Calculated properties

HSE06-D3(BJ)//r2SCAN+rVV10 gives the reaction Sn(tfac)4* + 4 H* (on O) → Sn vacancy holding 4 H + Sn(tfac)4(g) (tfac = trifluoroacetylacetonate) at a top Sn atom (originally bonded to 5 O) on bare rutile-phase SnO2(110) slab (1.29 nm² slab cell) (remark: not checked against measurements; a state may be metastable; crowded by its periodic images; sensitive to the slab's thickness) a desorption energy of the etch product of 3.42 eV. r²SCAN gives an O atom (bonded to 3 In and 1 Ga; 3.78 Å from the defect) at an O vacancy holding two H (charge 0; as two H on metals; the missing O was bonded to 3 In and 1 Ga; nearest metals In at 2.1 Å, Ga at 2.2 Å, In at 2.3 Å, In at 2.4 Å and In at 3.3 Å) in non-crystalline In-Ga oxide of metal composition In:Ga = 3:1 (remark: not checked against measurements; a learned potential made the glass; with the core hole its sign may differ) an initial-state O 1s binding-energy shift (relative to its element's mean in the defect-free film) of -0.15 eV and an initial-state O 1s binding-energy shift (relative to the same atom without the defect) of -0.04 eV. PBEsol ΔSCF on r2SCAN+rVV10 geometries gives a C atom (in C5HCuF6O2; bonded to H and 2 C) of the adsorbed product of the step O-H* + Cu(hfac)2 → O-Cu(hfac)* + Hhfac on α-cristobalite SiO2(101) with 4.9 single silanols per nm² (coverage 0.61 per nm²) (remark: its lab check passed, but had no case like this; the product may have lower forms) a core-level C 1s binding energy (from the vacuum level of the adsorbate-free surface, calibrated to one measured line) of 291.06 eV. RPBE on rescaled r2SCAN geometries predicts that F trapped at a vacancy of Nb in NbC (Fm-3m) (F next to 5 Nb and 7 C, host C displaced off the lattice sites, including the vacancy's formation, F taken from F2 gas, removed Nb referred to the pure element) (remark: not checked against measurements; the defect's cell may have distorted, which slightly raises its energy) has a solution energy (without zero-point energy) of 2.54 eV and a solution energy (with zero-point energy from r2SCAN) of 2.55 eV. PBE0-D3(BJ)/SMD//B3LYP-D4 gives the attack of OH⁻, accompanied by N(CH3)4⁺, that cleaves the Si–N bond of Si(CH3)(NH2)2-NHSiH3 (a molecular model of SiCN) in water (extra explicit H2O: 3, etchant: 1 mol/L, preassociated, mechanism: associative, path: alternative to lowest found) (remark: this method missed its lab check; ωB97M-V's Si-N barriers are far below those from measured etch rates) a Gibbs energy barrier at 25 °C (largest rise from the reactants or any minimum reached first) of 84.9 kJ/mol. r2SCAN ΔSCF on HSE06 geometries gives an O atom (bonded to 1 Si at 1.58 Å and 1 Hf at 2.00 Å with an angle of 125°; 3.7 Å from the defect's centre; 0.7 Å into the amorphous SiO2 from the interface) at an O vacancy with added 2 F (charge 0; 0.7 Å into the orthorhombic Hf0.5Zr0.5O2 from the interface) in a stack of o-phase Hf0.5Zr0.5O2(100) on an amorphous SiO2 layer (remark: atoms' shifts narrowly missed their lab check; one small model of the interface; the alloy is an ordered stand-in) a core-level O 1s binding-energy shift (relative to the same atom without the defect) of -0.88 eV. optB88-vdW//rev-vdW-DF2 gives adsorbed PCH3 → adsorbed CH3 + adsorbed P on θ-CuAl2(101) with Al/Cu termination (remark: not checked against measurements) a reaction energy (each species adsorbed separately) of -0.13 eV. HSE06 predicts that the C interstitial near the SiO2/4H-SiC(11-20) interface (0.7 Å deep in the 4H-SiC at interface 2, +2 charge state bonded to 1 C + 3 Si, -2 charge state bonded to 1 C + 3 Si) (remark: one site in one model; a metastable level; includes a wider rearrangement of the stack; the defect moves or rebonds away from this site; not converged with the cell's size; this method missed its lab check) has a vertical level above valence band of 4H-SiC (charge -1 to -2) of 2.63 eV, a relaxation energy after the vertical transition (charge -1 to -2) of 0.57 eV, a vertical level above valence band of 4H-SiC (charge -2 to -1) of 1.49 eV, a relaxation energy after the vertical transition (charge -2 to -1) of 0.57 eV and a mass-weighted displacement ΔQ between the charge states (-1/-2) of 1.5 amu^½ Å. LC-ωPBE-D3(BJ)/SMD//B3LYP-D4 with no outer waters and a literature proton hydration energy predicts that the aqueous equilibrium [Ca(H3SiO4)(H2O)6]⁺ ⇌ [Ca(H2SiO4)(H2O)6] + H⁺ (ligand, in any protonation state: silicate) (remark: the same calculation in ωB97M-V/SMD missed its lab check; the method's mean absolute error on like measurements is 4.1 log units) has a pKa at 25 °C of 15.4. DD-r2SCAN gives the V_Ga–F_i pair in gallium nitride (GaN) (overall spin moment 2 μB when the defect charge is 0, 1 μB when it is -1) (remark: the same atoms are lower as another defect; the spin is unsure) a mass-weighted displacement ΔQ between the charge states (0/-1) of 1.97 amu^½ Å and a largest displacement of an atom between the charge states (0/-1) of 0.22 Å. RPBE on r2SCAN geometries gives Pd diffusion by exchange with a vacancy in vanadium nitride (VN) (#187) (substitutional on the N site, paired with V_N) (remark: not checked against measurements; the host rearranges differently round the pair and the lone vacancy) a solute-vacancy binding energy (positive if they attract) of 0.94 eV. r2SCAN ΔSCF gives a Hf atom (bonded to 5 O at 1.99 to 2.22 Å, 1 H at 2.31 Å and 1 Pt at 3.00 Å; bonded to the added H; 3.0 Å into the monoclinic HfO2(010) from the electrode's outer plane) at H on O's site (1.7 Å into the monoclinic HfO2(010) from the electrode's outer plane) in a stack of monoclinic-phase HfO2(010) between two Pt(111) electrodes (remark: atoms' shifts narrowly missed their lab check; one small model of the interface; the shift's zero is unsure by a few tenths of an eV; the frozen core made Hf's shifts 21% too large in test molecules) a core-level Hf 4f binding-energy shift (relative to the mean line 3 to 5.5 Å from the metal in the monoclinic HfO2(010) without the defect) of -0.10 eV. BEEF-vdW on rev-vdW-DF2 geometries predicts that an ordered monolayer of C6H6O (R-OH → RO* + H*, R = phenyl, H* on a surface anion) on pristine (110) surface of rutile GeO2 (areal density 4.2 nm⁻², 3-molecule supercell) (remark: this kind of calculation missed its lab check; sensitive to the slab's thickness; such changes were mostly too negative; protons moved, so the layer isn't quite the equation's product) has a change in work function on coating (the step in the vacuum level, with no band bending) of -1.54 eV. HSE06 predicts that B on Al's site next to Mg on Al's site in wurtzite AlN (P63mc) (charge 0, spin 1/2, about Cs symmetry, nucleus: B with 3 N at 1.47 to 1.54 Å, part of the defect, 2.77 Å from the atom with the most spin) (remark: in a test radical the isotropic part was over 25% off the all-electron value) has a principal ¹¹B hyperfine value (smallest in size) of -0.88 MHz, a principal ¹¹B hyperfine value (middle in size) of -1.05 MHz, a principal ¹¹B hyperfine value (largest in size) of 1.05 MHz and a core-polarization part of the isotropic ¹¹B hyperfine coupling of 0.85 MHz. binary-encounter-Bethe (BEB) theory on G0W0 levels//ωB97X-D3(BJ) predicts that gaseous Fe(iPr-amd) (name: (N,N'-diisopropylacetamidinato)iron) (remark: not checked against measurements; a ground state's spin is unsure) has a total electron-impact ionization cross section at 8 eV of 0.540 Å², a total electron-impact ionization cross section at 10 eV of 1.47 Å², a total electron-impact ionization cross section at 12 eV of 2.55 Å², a total electron-impact ionization cross section at 15 eV of 5.44 Å², a total electron-impact ionization cross section at 20 eV of 11.8 Å² and a total electron-impact ionization cross section at 30 eV of 21.2 Å². LDA predicts that wurtzite AlN alloyed with Ca and Ge at 16.7% and 16.7% of the cation sites, respectively (stress-free, single Al32Ca8Ge8N48 special quasirandom structure, collective polarization reversal through the hexagonal-BN-like intermediate) (remark: not checked against measurements) has a switching barrier of 247.3 meV per formula unit, an energy of the reversed state relative to the start, with the dopants left in place of -10.6 meV per formula unit and a spontaneous polarization (half the charge switched along c) of 127.2 μC/cm².